Calculated properties

Re single atom + V_Se(top) in free-standing InSe monolayer, at the lowest-energy site
functional: r²SCAN+rVV10
z coordinate relative to the sheet's mid-plane: 0.01 Å
electrons lost by Re according to Bader charge analysis: -0.48 e
atomic moment of rhenium by Hirshfeld analysis: 0.74 μB
total magnetic moment: 1 μB
closest Re–In distance: 2.63 Å
closest Re–Se distance: 2.80 Å

low-cristobalite SiO2(101) (single-silanol coverage: 4.9 nm⁻²), band of the bend of OH bonded to Hf (one mode per cell) at the reacting site after the step Hf-O-H* + Ti(OMe)4 → Hf-O-Ti(OMe)3* + MeOH (earlier: HfCl4 binds at O-H and loses Cl as HCl, then H2O replaces the grafted group's Cl with OH, releasing HCl (three times)), cell area 1.6 nm²
functional: r²SCAN+rVV10
remark: the product may have lower forms; less sure, as it couples to atoms that were held
contribution of the assigned motion to the band: 74 %

bare amorphous HfO2, recoil ejection of O from the surface, kick along the outward normal to the O atom, which has 3 O-Hf bonds to the surface and lies 1.21 Å below the highest atom, 1.19 nm² cell at 0 K
functional: r²SCAN
remark: a learned potential made the glass
pre-kick mean O-Hf bond length to the surface: 2.19 Å
Bader effective charge of the struck oxygen atom before momentum transfer: -1.28 e
pre-recoil average Bader net charge of the hafnium atoms bonded to it: 2.60 e

O-vacancy defect near the interface of an amorphous La2O3 film on amorphous SiO2, 2-coordinated site (all Si) in amorphous SiO2, 5.8 Å away from interface 2
functional: HISS
remark: one site in one model; a metastable level in HSE06; includes a wider rearrangement of the stack; not converged with the cell's size; an unsure charge correction; the same calculation in HSE06 missed its lab check
ε(+2/+1) − E_VBM, a-La2O3: 5.12 eV

α-aluminum(III) oxide, Cl-Ga pair (Cl_O–Ga_Al), charge +2, spin 1/2, about C1 symmetry, nucleus: Ga with 4 O at 1.80 to 2.11 Å and 1 Cl at 2.33 Å, part of the defect, 2.63 Å from the atom with the most spin
functional: HSE
remark: the isotropic part lacks core polarization
⁶⁹Ga A-tensor eigenvalue of least magnitude: -18.7 MHz
gallium-69 hyperfine parameter along the principal axis of second-strongest coupling: -20.2 MHz
⁶⁹Ga A-tensor eigenvalue of largest magnitude: -20.6 MHz

zinc-blende GaAs (space group F-43m), Si on As's site next to a vacancy of As, net spin 0 μB at charge 0 and 1 μB at charge -1
functional: HISS
remark: one charge is never the lowest (negative U); such values missed their lab check
E(q = 0, R_eq of q = -1) − E(q = 0, R_eq of q = 0): 0.44 eV
electron–phonon coupling strength (Huang–Rhys factor) in charge state 0, from the geometry of charge state -1: 34
accepting-mode phonon energy ħΩ for charge state 0, along the 0/-1 configuration coordinate: 13 meV
E(q = -1, R_eq of q = 0) − E(q = -1, R_eq of q = -1): 0.48 eV
electron–phonon coupling strength (Huang–Rhys factor) in charge state -1, from the geometry of charge state 0: 35
accepting-mode phonon energy ħΩ for charge state -1, along the 0/-1 configuration coordinate: 14 meV

H2O2/HF(aq) oxidation of Si(OH)3-H (Si-H bond), microsolvated by 3 additional waters, 1 M etchant with its components preassociated, oxidation via a stepwise route
functional: r²SCAN-D4/SMD//B3LYP-D4
remark: this method missed its lab check; the change with temperature is unreliable
log10 of the per-bond transition state theory rate in s⁻¹ at 80 °C with 1 M preformed etchant complex: 1.9

diamond cubic elemental silicon, Ir at a substitutional site (Ir_Si), q = -1, defect density 1×10²⁰ cm⁻³, without phonon-carrier scattering
functional: r²SCAN + T-matrix and Boltzmann transport
remark: this method missed its lab check on dopants that give free carriers; rough, as its electronic state depends on the k-points
phonon thermal conductivity at 300 K with mean free paths limited to 20 nm by boundary scattering: 11.8 W m⁻¹ K⁻¹
phonon thermal conductivity at 300 K with mean free paths limited to 100 nm by boundary scattering: 19.8 W m⁻¹ K⁻¹
phonon thermal conductivity at 300 K with mean free paths limited to 1000 nm by boundary scattering: 25.2 W m⁻¹ K⁻¹

complex of Ru_W and a nearby H adatom in unsupported monolayer 2H-WS2
functional: rev-vdW-DF2
remark: not checked against measurements
formation energy when neutral (from hcp Ru, H2 gas and bcc W): 3.12 eV

a-InGaZnO4 model prepared by cooling at 3 K/ps, H atom (neighbours In at 1.78 Å (which has 4 O); nearest O at 2.49 and 2.50 Å) at interstitial H (charge -1; as H on metal; nearest metals In at 1.8 Å, Zn at 2.5 Å, Ga at 2.9 Å, In at 3.1 Å and Ga at 3.1 Å)
functional: r²SCAN
remark: such values missed their lab check, which had only other elements; a learned potential made the glass; usually not the lowest form at this charge; includes a lasting rearrangement of the glass
²H NMR quadrupolar coupling parameter C_Q: 0.053 MHz
η_Q: 0.08

a-In-Zn-O (cation ratio In:Zn = 2:1), Zn atom (neighbours O at 1.92, 1.95 and 1.97 Å; H at 1.81 Å; nearest metal Zn at 3.06 Å; 1.81 Å from the defect) at interstitial H (charge -1; as H on metal; nearest metals Zn at 1.8 Å, In at 1.9 Å, Zn at 2.3 Å, Zn at 2.9 Å and In at 3.5 Å)
functional: HSE06 ΔSCF on r²SCAN geometries
remark: not checked against measurements; a learned potential made the glass; usually not the lowest form at this charge; without the cell's charged background, about 0.2 eV higher per unit of positive charge
core-electron binding energy shift ΔCEBE of Zn 2p from the Zn mean in the defect-free film: 0.37 eV

process H2O2 + Ge(OH)(OGeOH) → Ge(OH)(OOH) + Ge(OH)2 in the aqueous phase, un-ionized molecules at 1 M in pure water, without explicit solvation
functional: r²SCAN-D4/SMD//B3LYP-D4
remark: checked against only a few measurements
Δ_rG(25 °C): -2.1 kJ mol⁻¹

[Ce(C2O4)3(H2O)2]3− in water, distorted dodecahedral, doublet, ligand bound by 6 carboxyl O; ligand, in any protonation state: oxalate
functional: ωB97M-V/SMD//B3LYP-D4 with no outer waters
IAO charge on Ce: 1.33 e
mean intrinsic atomic orbital charge per oxalate ligand: -1.54 e
mean IAO fragment charge per aquo ligand: 0.14 e
charge of the most positive hydrogen atom in the intrinsic atomic orbital basis: 0.424 e
spin population ρ_s(Ce): 1.01

fourth transition state in the aqueous cleavage of the Si-N bond of SiF3-NHSiH3 (a cluster model of silicon nitride) by F⁻, 4 further explicit waters, etchant at 1 mol/L, associative path; at this point: Si-N breaks
functional: B3LYP-D4/C-PCM
Si-N bond distance (bond to the leaving group): 3.039 Å
imaginary frequency magnitude: 72 cm^-1

Y2O3 (amorphous), reaction Y-O + NH3 → Y-NH2 + H-O of one molecule with one Y-O bond, site picked for a low product: 2.33 Å bond, attacked Y coordinated by 7 O, leaving O coordinated by 4 Y at 103°, 132°, 139° to the bond
functional: PBE0-D3(BJ) on r²SCAN+rVV10 geometries
remark: a learned potential made the glass
calculated supercell bandgap at the Γ point prior to insertion of the molecule: 6.05 eV
calculated zone-centre energy gap of the cell before the neighbouring molecule reacts: 5.97 eV
calculated HOMO–LUMO gap of the transition-state cell at Γ: 5.92 eV
calculated cell bandgap at the Γ point after the reaction: 6.04 eV

T-phase (P4mm) PbTiO3 (001) layer between two grounded Ir (001) contacts, 16 cation planes thick, ending in TiO2 below and PbO above, fcc Ir strained to fit the film, abrupt single-domain model, polarized away from the top interface, planes counted from the interface that the polarization points away from
functional: r²SCAN+rVV10
remark: not checked against measurements
out-of-plane polar displacement of cations relative to anions in cation layer 13: 0.30 Å
out-of-plane polar displacement of cations relative to anions in cation layer 14: 0.22 Å
out-of-plane polar displacement of cations relative to anions in cation layer 15: 0.22 Å
out-of-plane polar displacement of cations relative to anions in cation layer 16: 0.22 Å

aqueous oxidation of the Si-H bond of SiH-H on an edge of a ten-atom cage cut from silicon and capped with H, as on a (100) face (a cluster model of silicon) by peracetic acid with HF, 3 more explicit waters, c(etchant) = 1 mol/L, etchant preassembled, oxidation in one step
functional: ωB97M-V/C-PCM//B3LYP-D4
remark: this method missed its lab check; the change with temperature is unreliable
log10 of the per-bond transition state theory rate in s⁻¹ at 80 °C with 1 M preformed etchant complex: -9.9

2H-aluminium nitride, Be-Zn pair (Be_Al–Zn_Al), charge +1, spin 3/2, about Cs symmetry, nucleus: N with 3 Al at 1.90 to 1.93 Å and 1 Zn at 2.11 Å, 5.29 Å from the atom with the most spin
functional: PBEsol on HSE06 geometries
remark: a lower, rearranged state exists; a state with opposed spins is lower; the ground state is unsure; not a gapped ground state in this method
isotropic part of the nitrogen-14 hyperfine tensor: 2.97 MHz
dipolar hyperfine coupling T of ¹⁴N (A∥ = A_iso + 2T): 5.58 MHz
e²Qq/h (¹⁴N): 3.48 MHz
net unpaired spin inside the atomic Voronoi polyhedron: 0.381 electrons

a-In-Ga-O (cation ratio In:Ga = 2:1), H atom (neighbours Ga at 1.77 Å (which has 4 O), In at 1.88 Å (5 O); nearest O at 2.42 and 2.50 Å; H at 2.00 Å) at an O vacancy holding two H (charge 0; as two H on metals; the missing O was bonded to 1 In and 2 Ga; nearest metals Ga at 2.0 Å, Ga at 2.1 Å, In at 2.4 Å, In at 2.9 Å and Ga at 3.6 Å)
functional: r²SCAN
remark: such values missed their lab check, which had only other elements; a learned potential made the glass
²H NMR quadrupolar coupling parameter C_Q: 0.047 MHz
η_Q: 0.56

a-In-Zn-O (cation ratio In:Zn = 1:5), O atom (neighbours Zn at 1.96 Å (which has 4 O), In at 2.13 Å (5 O), In at 2.20 Å (6 O), Zn at 2.23 Å (5 O)), defect-free quenched configuration #5, spectral broadening 1 eV, measured ZnO peak used as the energy calibration standard
functional: r²SCAN with half a core hole
remark: such values missed their lab check; a learned potential made the glass
position of the 5th of 5 absorption peaks at the O K edge: 547.0 eV

Ti(N(CH3)2) adsorbed on Al-terminated Al3Ti(110) precovered with 8.6 C per nm², 1.4 nm² cell
functional: RPBE//rev-vdW-DF2
remark: the same calculation in rev-vdW-DF2 missed its lab check on clean surfaces; the surface itself rearranges; the layer rearranges into a lower form than its reference; the program warned about an electronic state; the layer has a lower arrangement that the search missed; may include a further rebuilding of the surface
adsorption energy penalty vs. the clean surface (positive = weaker binding): -1.86 eV

formation of neutral [Sc(C6H4O2)(OH)(H2O)3] and H⁺ from the [Sc(C6H4O2)(H2O)4]⁺ cation in water, ligand, in any protonation state: catecholate
functional: PBE0-D3(BJ)/SMD//B3LYP-D4 with 12 explicit outer waters
remark: the same calculation in ωB97M-V/SMD missed its lab check; the method's mean absolute error on like measurements is 2.2 log units
acid dissociation constant (pKa) at 25 °C: 6.3

Y,P co-doped antipolar orthorhombic Pbca Hf0.5Zr0.5O2 with 3.12% Y and 3.12% P on the cation sites, cell and ions relaxed to zero stress, single Hf15Zr15YPO64 SQS cell
functional: r²SCAN+rVV10
effective coordination number of phosphorus: 4.0
average bond length of P: 1.560 Å
effective coordination number of oxygen: 3.2
average bond length of O: 2.100 Å

2H polytype of WS2 (P63/mmc) with iodine replacing 6.25% of the sulfur (2.3×10²¹ dopant atoms per cm³), layered bulk, neutral dopants in a periodic supercell, undoped r2SCAN+rVV10 lattice parameters, without SOC
functional: LAK on r²SCAN+rVV10 geometries
remark: not checked against measurements; the sampled k-points may miss some valleys
E_F − E_C (undoped host with the same number of electrons in jellium): 0.267 eV